Computed values

formula, case, theory, remark, result
(101) surface of α-cristobalite SiO₂ with a single-silanol density of 4.9 nm⁻², "C atom (in C2H6O2Sb; bonded to 3 H and C) of the adsorbed product of the step O-Sb(OEt)2* + H2O → O-Sb(OH)(OEt)* + EtOH (earlier: Sb(OEt)3 binds at O-H and loses OEt as EtOH), coverage 0.61 per nm²", PBEsol ΔSCF on r2SCAN+rVV10 geometries, "not checked against measurements; the product may have lower forms; less sure, as electrons probably drifted into a level that the hole pulls down", core-level C 1s binding-energy shift (relative to C bonded to 3 H and C in gaseous Sb(OEt)3) 0.13 eV
a-HfO₂ (6.7 F/nm²), "C atom (bonded to 3 H and C) of intact adsorbed acetic acid, coverage 0.84 per nm²", HSE06 ΔSCF on r2SCAN+rVV10 geometries, "not checked against measurements; one small patch, and a learned potential made the glass; the surface is metastable, as it has a lower form; at best metastable, as a reacted form is lower; a bond of the surface opens", C 1s XPS chemical shift referenced to the C atom bonded to C and 3 H in the free AcOH molecule 0.04 eV